Computed values

| formula | symmetry | functional | cell volume per atom [Å^3/atom] |
|---|---|---|---|
| ordered Mg1.5Hg0.5Pd | #123 | DFT-r2SCAN | 17.2 |